First-principles data

Cu2Ga2TeS3 (C2) / PBEsol / volume 20.2 Å³/atom
GaAl4N5 (Immm), (001) surface, 7.2 Å film / PBEsol / ionization energy 4.50 eV
BaIn2S2Se2 (Cccm), arsenic dopant on a sulfur site (AsS), substituted fraction x = 1/8 / LDA (remark: doubtful) / calculated widest gap near the Fermi level 1.343 eV
Ga2Al3P3Sb2 (Cm), silicon dopant on an antimony site (SiSb) (site 2 of 2), substituted fraction x = 1/6 / r2SCAN / lattice constant a 13.45 Å / lattice constant b 3.966 Å / lattice constant c 9.935 Å / mean distance from the doped site to its 4 nearest neighbours 2.428 Å / change in volume per atom -1.922 %